First-principles data

When rearranged F-containing amorphous Al2O3 after adsorption of 7.2 HF/nm² (1.11 nm² cell) is calculated with HSE06//r2SCAN+rVV10 (remark: a rebuilt layer, which a real surface needn't reach; one patch of a glass that a learned potential made), the shift of the vacuum level from the unmodified surface (against the potential deep in the slab) is -0.16 eV. We ran r2SCAN on r2SCAN+rVV10 geometries on reacted AlMe3 (split into C2H6Al (on Si) and CH3 (on Si)) on bare Si(100) in the p(2×2) buckled-dimer reconstruction (coverage 0.85 per nm²) (remark: other products may be lower) and found that its shift of the vacuum level by the adsorbate (relative to the adsorbate-free surface) is -0.19 eV. We ran r2SCAN+rVV10 on lutetium and niobium co-doped tetragonal-phase ZrO2 (P42/nmc), at 12.5% and 12.5% of cation sites, respectively (stress-free, one quasi-random Zr24Lu4Nb4O64 cell) and found that its density is 6.588 g/cm³ and its effective polar phonon frequency is 243 cm-1. We ran r2SCAN + T-matrix and Boltzmann transport on an O-for-P substitution in B3 AlP (charge +1, O relaxed off the site, no free-carrier scattering) (remark: this method missed its lab check on dopants that give free carriers; the defect's scattering is probably a little low) and found that its threshold defect concentration (lowering the lattice thermal conductivity at 300 K by 10%) is 7e+18 cm⁻³ and its threshold defect concentration (lowering the lattice thermal conductivity at 300 K by 50%) is 9e+19 cm⁻³. We ran r2SCAN on an O atom (bonded to 1 In, 1 Ga and 2 Zn; 2.94 Å from the defect) at an O vacancy holding one H (charge +1; as H on metal; the missing O was bonded to 1 Ga and 2 Zn; nearest metals Zn at 1.8 Å, Zn at 2.6 Å, Ga at 3.5 Å, Zn at 3.6 Å and Zn at 3.6 Å) in InGaZnO4 in the amorphous phase (remark: such values missed their lab check; a learned potential made the glass; includes a lasting rearrangement of the glass) and found that its quadrupole coupling C_Q of ¹⁷O is -2.11 MHz and its field-gradient asymmetry η is 0.41. When an As-for-N substitution in β-Si3N4 in P63/m, #176 (charge -3, spin 1/2, on the N site with 3 Si at a mean 1.74 Å, about C1 symmetry, nucleus: Si with 3 N at 1.80 to 1.98 Å and 1 As at 2.28 Å, 2.28 Å from the atom with the most spin) is calculated with HSE06 (remark: this charge is never the stable one; the isotropic part lacks core polarization), the principal ²⁹Si hyperfine value (smallest in size) is -141 MHz, the principal ²⁹Si hyperfine value (middle in size) is -146 MHz and the principal ²⁹Si hyperfine value (largest in size) is -183 MHz. We ran r2SCAN on the O–vacancy complex (O_Se–Vac_W) in 2H-WSe2 in P63/mmc, #194 (2H polytype, at the measured lattice, charge 0, Cs symmetry) (remark: the ground state's spin is unsure) and found that its mean distance from O to 2 W neighbours (for the defect's O) is 1.953 Å and its net spin moment is 2 μB. When the removal of one surface atom as H2S(g) on H-decorated MoS2 single layer, 2.9 H adatoms per nm² (1.40 nm² cell) is calculated with r2SCAN+rVV10 (remark: not checked against measurements; an upper bound), the removal energy (at the easiest site found, with any ligands taken from the surface) is -2.35 eV. When antipolar Pbca-HfO2 with 6.25% of the host cations replaced by silicon (clamped to the polar phase's (001) plane at -2% biaxial strain, in its own lowest orientation, one quasi-random Hf30Si2O64 cell) is calculated with LDA (remark: not checked against measurements), the energy relative to the polar Pca21 film is -10.0 meV per formula unit. When the reaction RuO4 → RuO3* + O* at a full inhibitor layer of 1,3-dimethylimidazol-2-ylidene (bound by IMe → C5H7N2* + ½ H2; 3.4 per nm²), less one molecule per cell, on bare TiN(100) (1.78 nm² cell) is calculated with r2SCAN+rVV10 (remark: not checked against measurements; from a constrained structure, not a true saddle; its electronic state is in doubt; other bonds change too), the transition-state energy (relative to the separated reactants) is -7.89 eV and the shift of the transition-state energy by the inhibitor (inhibited less uninhibited surface, each at its best site) is -0.90 eV. When an adlayer of CH2CHCH2 on Ru(0001) (1.02 nm² cell) is calculated with rev-vdW-DF2, the work function (1.0 per nm²) is 4.55 eV, the mean Bader charge per adsorbate (1.0 per nm²) is -0.41 e, the work function (2.0 per nm²) is 4.20 eV, the mean Bader charge per adsorbate (2.0 per nm²) is -0.37 e, the work function (2.9 per nm²) is 3.92 eV and the mean Bader charge per adsorbate (2.9 per nm²) is -0.39 e. We ran ωB97M-V//ωB97X-D3(BJ) on the gas-phase dissociation MeNO2⁺ → NO2 + CH3⁺ (parent molecule: nitromethane) (remark: not checked against measurements) and found that its dissociation energy at 0 K is 1.26 eV. When the H–N complex (H_i–N_i) in monoclinic HfO2 in P21/c, #14 (charge +1, spin 1/2, about C1 symmetry, nucleus: Hf with 7 O at 2.05 to 2.33 Å and 1 N at 2.18 Å, 2.18 Å from the atom with the most spin) is calculated with HSE06 (remark: this charge is never the stable one; the isotropic part lacks core polarization), the isotropic ¹⁷⁷Hf hyperfine coupling a is -12.4 MHz and the axial ¹⁷⁷Hf hyperfine coupling b (A∥ = a + 2b) is 0.39 MHz. We ran r2SCAN on a N-for-C substitution in 4H-SiC (4H polytype, hexagonal (h) C site, charge +1) and found that its displacement of N from the lattice site is 0.00 Å. When an Y-for-Al substitution in Al7BN8 in Cm, #8 (an ordered alloy, on the 4b site with 4 N neighbours at a mean 1.90 Å) is calculated with DD-RSH-CAM (remark: the carriers may be the host's own), the transition level above valence band (+2/0) is 1.92 eV, the transition level below conduction band (+2/0) is 4.00 eV, the transition level above valence band (0/-2) is 5.00 eV and the transition level below conduction band (0/-2) is 0.92 eV. We ran RPBE ΔSCF on r2SCAN+rVV10 geometries on an O atom (bonded to 3 Ir of the surface; accepting an H bond from O) of reacted H2O2 (split into H2O (on Ir) and O (on Ir)) on bare Ir(111) (coverage 0.98 per nm²) (remark: other products may be lower) and found that its core-level O 1s binding energy (from the Fermi level, calibrated to one measured line) is 530.47 eV.